Crystal  Space group  Case  Method  Remark  Result
a (111) superlattice of perovskite SrTiO3 and SrZrO3  -  3 and 1 cation planes in turn, stress-free, space group P-1, pseudocubic axes a ≤ b ≤ c  LDA  not checked against measurements  unit-cell dimension a 3.888 Å; cell parameter along the b axis 3.892 Å; c-axis lattice constant 3.940 Å; V per formula unit 59.63 Å3; average bond angle at the anions bridging octahedra 166.1 °; maximum deviation from 90° of the angles between lattice vectors 0.3 °
the gas-phase abstraction SiH2I2 + OH → SiHI2 + H2O  -  -  PW6B95-D3(BJ)//ωB97X-D3(BJ)  -  enthalpy of reaction at 298 K -132.3 kJ/mol
amorphous In-Ga-Zn oxide (In:Ga:Zn = 2:1:1)  -  In atom (bonded to 5 O; 3.60 Å from the defect) at an O vacancy holding two H (charge +2; as one H on metal and a hydroxyl; the missing O was bonded to 4 In; nearest metals In at 2.0 Å, In at 2.3 Å, In at 2.4 Å, In at 2.7 Å and In at 3.6 Å)  LAK on r2SCAN geometries  such values missed their lab check, which had only other elements; a learned potential made the glass  indium-115 quadrupolar coupling C_Q 174 MHz
CH3O adsorbed on Mo(110)  -  -  rev-vdW-DF2  this method missed its lab check  ΔE$_{f}$ (vs. CH$_{4}$(g), H$_{2}$O(g), H$_{2}$(g)) -0.54 eV
non-crystalline InGaZnO$_{4}$  -  O atom (bonded to 1 In, 1 Ga and 2 Zn; 3.20 Å from the defect) at an O vacancy holding two H (charge 0; as two H on metals; the missing O was bonded to 3 In and 1 Ga; nearest metals Ga at 1.7 Å, In at 2.1 Å, In at 2.3 Å, In at 2.6 Å and Zn at 3.4 Å)  HSE06 on r2SCAN geometries  such values missed their lab check; a learned potential made the glass  NQCC C_Q for ¹⁷O -3.11 MHz
one Ru-for-Si substitution 2.5 Å deep in tetragonal MoSi$_{2}$(112) with Si termination  -  -  rev-vdW-DF2  -  height of Ru relative to the top atomic plane of the clean surface -2.19 Å; shift of Ru from its lattice site 0.31 Å; nearest-neighbor Ru–Si distance 2.48 Å; nearest-neighbor Ru–Mo distance 2.49 Å; net charge on ruthenium (Bader partitioning) -0.53 e; largest host-lattice atomic displacement u$_{max}$ 0.36 Å
the reaction Ru(C6H6)* → Ru(cyclo[CCHCHCHCHCH])* + H* on Ru(10-15)  -  -  harmonic transition-state theory on rev-vdW-DF2  this method missed its lab check on barriers; the barrier may be too low, as DFT didn't follow the whole path  log10 of the forward rate constant in s⁻¹ at 200 °C 5.5; log10 of the forward rate constant in s⁻¹ at 300 °C 6.8; log10 of the forward rate constant in s⁻¹ at 400 °C 7.7; log10 of the reverse reaction rate per site in s⁻¹ at unit coverages and 300 °C 5.7
free-standing (001) slab of polar orthorhombic (Pca21) Hf$_{0.5}$Zr$_{0.5}$O$_{2}$ with 8 cation layers  -  in-plane cell relaxed, areas from the as-cut cell, no adsorbates, polar axis along [001], Hf and Zr on alternating planes, faces identified by the as-cut polarization  one-shot HSE06 on r2SCAN+rVV10 orbitals and geometries  not checked against measurements  bulk energy of the parent phase with respect to monoclinic P21/c bulk 66.7 meV per cation
GaH$_{2}$ + Br channel of gas-phase GaH$_{2}$Br dissociation  -  -  ωB97M-V//ωB97X-D3(BJ)  not checked against measurements  dissociation energy at 0 K 3.89 eV
amorphous WO3 with 4.1 OH per nm² (a model of tungsten's native oxide)  -  reaction Mo(C6H6)2 → C12H11Mo* + H* (by C-H scission), 1.46 nm² cell  rev-vdW-DF2//r2SCAN+rVV10  r2SCAN+rVV10 missed its lab check on barriers; a higher saddle may lie on the way; a lower path may exist; an electron probably moves on adsorption; may be too low, as electrons probably enter the slab's coarsely sampled conduction band; one patch of a glass that a learned potential made; the adsorbed molecule is an ion; the path was followed in a higher electronic state  E$_{a}$ from the adsorbed state 1.62 eV
Cl-adsorbed Ni(111) (θ = 19.2 Cl/nm², initially adsorbate-free surface)  -  removal of one surface atom as NiCl2(g), cell area 0.62 nm²  rev-vdW-DF2//r2SCAN+rVV10  not checked against measurements; a lower structure may exist; a rebuilt layer, which a real surface needn't reach; an upper bound; its electronic state is in doubt  energy cost of removal at the easiest site found, with any ligands abstracted from the surface 1.95 eV
amorphous InGaZnO_x (In/Ga/Zn molar ratio 2/1/3)  -  O atom (bonded to 2 In and 2 Zn at 1.97 to 2.22 Å), undefected host, quenched structure no. 1  r²SCAN  such values missed their lab check; a learned potential made the glass  NQCC C_Q for ¹⁷O -2.46 MHz; electric field gradient asymmetry parameter 0.61
monoclinic ZrO$_{2}$  P2$_{1}$/c, no. 14  point defect Rh$_{Zr}$, lowest-energy structure taken separately for each charge  DD-r2SCAN  not checked against measurements  lowest principal elastic dipole moment at charge -1 and E$_{F}$ = E$_{v}$ (positive sign: defect expands the lattice) -8.7 eV; elastic dipole P$_{mid}$ (intermediate eigenvalue, positive for outward expansion of the crystal), charge -1, E$_{F}$ = VBM -0.5 eV; P$_{1}$ in the -1 charge state for E$_{F}$ = E$_{v}$ (elastic dipole principal values ordered P$_{1}$ ≥ P$_{2}$ ≥ P$_{3}$, positive for dilatation of the crystal) 4.8 eV
InMe3 adsorbed on TiN(111), with a full layer of O in the places of the next N, and H on one O in three  -  coverage 1.08 per nm², intact  rev-vdW-DF2  not checked against measurements; an idealized termination  adsorption energy (negative if bound) -1.04 eV
SnO2 (P42/mnm) with Zr on 6.25% of the Sn sites (1.7×10²¹ cm⁻³)  -  periodic array of neutral dopants, at the undoped r2SCAN lattice, no spin-orbit coupling  LAK on r2SCAN geometries  not checked against measurements  rms electron–defect scattering matrix element of the dopant multiplied by supercell volume Ω, for q = 0.82 Å⁻¹ at 1.90 eV from the conduction band edge 47 eV Å³
N on O's site in amorphous In-Ga-Zn oxide (In:Ga:Zn = 5:1:6)  -  at an O site originally bonded to Zn at 1.90 Å, Zn at 1.93 Å, In at 2.09 Å  DD-PBE0  a learned potential made the glass; not checked against measurements, and a related check on crystals missed; one site in one model  transition level ε(+/−) measured down from the CBM 0.98 eV; transition level ε(+/−) measured from the VBM 1.99 eV